With AM05, we obtain for Ta4Nb2Zr2Si3Ge (I4mm) (remark: doubtful: it includes the strain energy of another functional's geometry) an energy of mixing from ZrNbTa2Ge2 and ZrNbTa2Si2 in the P4mm structure of -3.519 meV/atom.